First-principles data

The (021) surface of MgNi2O3(O2) [Cmcm] (ending in half a plane of Ni over half a plane of Mg, half a plane of O, half a plane of O, half a plane of O, half a plane of O, half a plane of Mg, half a plane of Ni and O) was studied in DFT-r2SCAN, where its Δz of surface Ni (positive away from the slab center) equals -0.11 Å.
Interstitial Lu in Lu4Hf3O12 [P-1] (in the growth that favours it most) was studied in r2SCAN with HSE06 band edges (remark: further charges may be stable), where its formation energy for E_F in the middle of the band gap equals 1.40 eV.
Cr_i migration in zinc-blende GaAs [F-43m, #216] (charge state +1, unpaired electrons: 5) was studied in DFT-HSE06, where its migration barrier for 3D percolation equals 0.50 eV.
Within r2SCAN with HSE06 band edges, W incorporated on the Ta sublattice in corundum-type Ta2Mg4O9 [P-3c1, #165] is found to have an unpaired-electron count n_unp at a net charge of +1 of 0.00, an unpaired-electron count n_unp at a net charge of 0 of 1, an unpaired-electron count n_unp at a net charge of -1 of 0.00 and an unpaired-electron count n_unp at a net charge of -2 of 1.
Pb incorporated on the Bi sublattice in Cr4BiRbO14 [P2_1/c, #14] was studied in DD-RSH-CAM, where its (-/+) thermodynamic transition level above the valence band edge equals 2.14 eV and its (-/+) thermodynamic transition level below the conduction band edge equals 2.71 eV.
Within DFT-HSE06, a (103) slab of Ga2InAg3Se6 [I-4, #82] (terminated by 2 Se over Se and 3 Ga, from the bulk band edges) is found to have an ionisation energy of 6.06 eV.
Interstitial H in alpha-Al2O3 was studied in DFT-HSE06, where its spin magnetic moment in the +1 charge state equals 0 Bohr magnetons and its spin magnetic moment in the -1 charge state equals 0 Bohr magnetons.
Within r2SCAN with HSE06 band edges, Mg on Y's site in YBi(PO4)2 [I-4m2] (in the growth that favours it most) (remark: further charges may be stable) is found to have a formation energy for E_F in the middle of the band gap of -0.13 eV.
A (10-10) slab of MnSc6Sb2 [P-62m, #189] (terminated by Sc over Sb) was studied in DFT-r2SCAN, where its E_surf equals 1.08 J/m2.
Sb incorporated on the Sn sublattice in SnMg6O8 [Fm-3m, #225] was studied in r2SCAN with HSE06 band edges (remark: further charges may be stable; The perfect crystal gains by a distortion that a defect or a carrier set off in another calculation, so it is probably unstable at 0 K, and these numbers are for the undistorted form), where its unpaired-electron count n_unp at a net charge of +1 equals 0.00 and its unpaired-electron count n_unp at a net charge of 0 equals 1.
Sb on Ge's site in SrCu2GeS4 [P3221] was studied in r2SCAN with HSE06 band edges, where its emission FWHM at 300 K for electron capture in charge state +1 equals 0.34 eV.
The (110) surface of HgCd7Te8 [F-43m] (ending in half a plane of Cd4Te4 over HgCd3Te4, from the bulk band edges) was studied in r2SCAN+rVV10, where its conduction band minimum below the vacuum level equals 4.74 eV.